Computed values

formula; case; functional; remark; VBM depth below vacuum [eV]
SnSe2; sheet, on the lattice of SnS2; r²SCAN; -; 5.9
SnGeBi4Te8; 2D form, -1% uniaxial strain along a shortest lattice vector; GGA-PBEsol; -; 4.9
Hf2ZrS6; 2D form, +1.5% biaxial strain in its plane; GGA-PBE; -; 6.5
PbTe; 2D form, on the lattice of SnTe; DFT-LDA; -; 4.5
Hf4S3Te3Se2; 2D form, +2% biaxial strain in its plane; GGA-PBE; -; 4.9
Sn3Se5S; 2D form; PBE+D3(BJ); doubtful; 6.2
GeTe; 2D form; HSE; -; 4.9
MnBi2Te4; 2D form; HSE; -; 5.3
WMoS2Se2; 2D form; r²SCAN; -; 5.7
SnSSe; 2D form; GGA-PBE; doubtful; 6.0
BiSbSeTe2; 2D form; HSE; doubtful; 6.0
ordered SnS0.5Se0.5; 2D form; r²SCAN; doubtful; 4.6
GeSb2Se4; 2D form; PW91; doubtful; 4.9
Pb3GeSSe2Te; 2D form, +1.5% uniaxial strain along a shortest lattice vector; GGA-PBE; doubtful; 4.5
InGa5Te6; 2D form, -1.2% biaxial strain in its plane; DFT-LDA; -; 5.0
GeBi2Te4; 2D form; GGA-PBE; -; 5.1